According to HSE, interstitial Pt (Pt_i) in α-quartz SiO2 (charge -1, spin 1/2, about C1 symmetry, nucleus: O with 2 Si at 1.61 Å, 2.81 Å from the atom with the most spin) (remark: this charge is never the stable one) has a principal ¹⁷O hyperfine value (smallest in size) of -7.84 MHz, a principal ¹⁷O hyperfine value (middle in size) of -8.00 MHz, a principal ¹⁷O hyperfine value (largest in size) of -11.7 MHz and a core-polarization part of the isotropic ¹⁷O hyperfine coupling of 0.61 MHz.

According to HSE, interstitial Ti (Ti_i) in monoclinic HfO2 (charge +3, spin 1/2, about C1 symmetry, nucleus: O with 1 Ti at 2.15 Å and 4 Hf at 2.20 to 2.44 Å, 2.15 Å from the atom with the most spin) has a principal ¹⁷O hyperfine value (smallest in size) of 2.28 MHz, a principal ¹⁷O hyperfine value (middle in size) of 3.08 MHz, a principal ¹⁷O hyperfine value (largest in size) of -9.26 MHz and a core-polarization part of the isotropic ¹⁷O hyperfine coupling of 1.72 MHz.